First-principles data

At the r2SCAN level, orthorhombic USiPO in Pmc2₁ shows a Si–O nearest-neighbor distance of 1.70 Å, a U–O nearest-neighbor distance of 2.29 Å and a Si–P nearest-neighbor distance of 2.32 Å.
At the r2SCAN level, tetragonal Zr₂ZnAl in P4/mmm shows a Zr–Zn nearest-neighbor distance of 2.92 Å and a Zr–Al nearest-neighbor distance of 2.98 Å.
At the r2SCAN level, Cu5Ge2S7 in C2 shows a Ge–S nearest-neighbor distance of 2.24 Å and a Cu–S nearest-neighbor distance of 2.26 Å.
At the r²SCAN+rVV10 level, triclinic C₁₅H₉ClN₄O in P1̄ shows a H–N nearest-neighbor distance of 1.03 Å, a C–H nearest-neighbor distance of 1.08 Å, a C–N nearest-neighbor distance of 1.16 Å, a minimum N–N interatomic distance of 1.30 Å, a C–O nearest-neighbor distance of 1.37 Å and a minimum C–C interatomic distance of 1.38 Å.
According to r2SCAN, SrCa2YPd in P4/mmm has an Y–Pd nearest-neighbor distance of 2.74 Å, a Ca–Pd nearest-neighbor distance of 2.89 Å and a Sr–Ca nearest-neighbor distance of 3.99 Å.
At the r2SCAN level, tetragonal LiSc₂SnO in P4/mmm shows a Li–O nearest-neighbor distance of 2.11 Å, a Sc–O nearest-neighbor distance of 2.19 Å and a Sc–Sn nearest-neighbor distance of 3.04 Å.
At the r2SCAN level, rhombohedral Hf₂ZrMn₉ in R3̄m shows a minimum Mn–Mn interatomic distance of 2.51 Å, a Hf–Mn nearest-neighbor distance of 2.91 Å and a Zr–Mn nearest-neighbor distance of 2.98 Å.
According to r2SCAN, orthorhombic NbAu in Cmme has a minimum Au–Au interatomic distance of 2.83 Å and a minimum Nb–Nb interatomic distance of 2.83 Å.
According to r²SCAN+rVV10, orthorhombic CdInBr₃ in Pnma has a Cd–Br nearest-neighbor distance of 2.69 Å and an In–Br nearest-neighbor distance of 3.22 Å.
At the r²SCAN+rVV10 level, monoclinic K₂CeEr₂S₆ in C2/m shows an Er–S nearest-neighbor distance of 2.71 Å, a Ce–S nearest-neighbor distance of 2.72 Å and a K–S nearest-neighbor distance of 3.18 Å.
At the r2SCAN level, tetragonal AlTiVO₆ in P4₂nm shows a V–O nearest-neighbor distance of 1.79 Å, an Al–O nearest-neighbor distance of 1.86 Å and a Ti–O nearest-neighbor distance of 1.88 Å.
According to r2SCAN, hexagonal Hf₃Zr₃PtBi₂ in P6̄2m has a Hf–Pt nearest-neighbor distance of 2.68 Å, a Hf–Bi nearest-neighbor distance of 3.04 Å and a Zr–Bi nearest-neighbor distance of 3.05 Å.
According to r2SCAN, rhombohedral AuSc₆O₁₂ in R3̄ has an Au–O nearest-neighbor distance of 1.99 Å and a Sc–O nearest-neighbor distance of 2.05 Å.
According to r2SCAN, orthorhombic Lu₂Mo₃Si₄ in Pnma has a minimum Si–Si interatomic distance of 2.50 Å, a Mo–Si nearest-neighbor distance of 2.51 Å and a Lu–Si nearest-neighbor distance of 2.75 Å.
According to r2SCAN, orthorhombic SrAgAu₂Ge in Imm2 has an Au–Ge nearest-neighbor distance of 2.49 Å, an Ag–Ge nearest-neighbor distance of 2.59 Å and a Sr–Au nearest-neighbor distance of 3.40 Å.
According to r²SCAN+rVV10, Cu2AlCl6 in Ibam has an Al–Cl nearest-neighbor distance of 2.16 Å and a Cu–Cl nearest-neighbor distance of 2.20 Å.
According to r2SCAN, Sc2CSe in R-3m has a Sc–C nearest-neighbor distance of 2.36 Å and a Sc–Se nearest-neighbor distance of 2.75 Å.
According to r2SCAN, Pd3Cu2Ag in P4/mmm has a Pd–Cu nearest-neighbor distance of 2.60 Å and a minimum Ag–Ag interatomic distance of 2.81 Å.
At the r2SCAN level, tetragonal YZrPd₂ in P4/mmm shows a Zr–Pd nearest-neighbor distance of 2.83 Å and an Y–Pd nearest-neighbor distance of 3.13 Å.
According to r²SCAN+rVV10, triclinic C₁₉H₁₄N₂O₃ in P1̄ has a H–N nearest-neighbor distance of 1.02 Å, a C–H nearest-neighbor distance of 1.08 Å, a C–O nearest-neighbor distance of 1.22 Å, a C–N nearest-neighbor distance of 1.33 Å and a minimum C–C interatomic distance of 1.38 Å.
According to r²SCAN+rVV10, tetragonal Ce₄O₄I₃Br in P4mm has a Ce–O nearest-neighbor distance of 2.36 Å, a Ce–Br nearest-neighbor distance of 3.27 Å and a Ce–I nearest-neighbor distance of 3.44 Å.
At the r2SCAN level, tetragonal ScMgZr in I4mm shows a Sc–Zr nearest-neighbor distance of 3.12 Å and a Mg–Zr nearest-neighbor distance of 3.21 Å.
According to r2SCAN, hexagonal DyCuSn in P6₃/mmc has a Cu–Sn nearest-neighbor distance of 2.58 Å and a Dy–Cu nearest-neighbor distance of 3.19 Å.
According to r2SCAN, orthorhombic Rb₂Li₃GaS₄ in Ibam has a Ga–S nearest-neighbor distance of 2.30 Å, a Li–S nearest-neighbor distance of 2.43 Å and a Rb–S nearest-neighbor distance of 3.48 Å.
According to r2SCAN, Gd2ZnGa3 in Cm has a Zn–Ga nearest-neighbor distance of 2.53 Å, a minimum Ga–Ga interatomic distance of 2.58 Å and a Gd–Ga nearest-neighbor distance of 3.05 Å.
At the r2SCAN level, monoclinic Li₃PmY₂S₆ in C2/m shows a Li–S nearest-neighbor distance of 2.68 Å, an Y–S nearest-neighbor distance of 2.74 Å and a Pm–S nearest-neighbor distance of 2.80 Å.
At the r2SCAN level, Ti6CoZn in I4/mmm shows a Ti–Co nearest-neighbor distance of 2.68 Å, a Ti–Zn nearest-neighbor distance of 2.68 Å and a minimum Ti–Ti interatomic distance of 2.87 Å.
At the r2SCAN level, Ag2InSn in P4/mmm shows an Ag–In nearest-neighbor distance of 3.10 Å and an Ag–Sn nearest-neighbor distance of 3.10 Å.
At the r2SCAN level, cubic Zr₃CoAl₂C in Fd3̄m shows a Zr–C nearest-neighbor distance of 2.32 Å and a Co–Al nearest-neighbor distance of 2.58 Å.
At the r2SCAN level, rhombohedral Cs₂LaU₃O₁₂ in R3̄m shows a U–O nearest-neighbor distance of 1.95 Å, a La–O nearest-neighbor distance of 2.42 Å and a Cs–O nearest-neighbor distance of 3.44 Å.
At the r2SCAN level, Ti3NbPt12 in P4/mmm shows a Ti–Pt nearest-neighbor distance of 2.75 Å, a Nb–Pt nearest-neighbor distance of 2.78 Å and a minimum Pt–Pt interatomic distance of 2.78 Å.
According to r2SCAN, TlCu2Se2 in I4/mmm has a Cu–Se nearest-neighbor distance of 2.45 Å and a Tl–Se nearest-neighbor distance of 3.42 Å.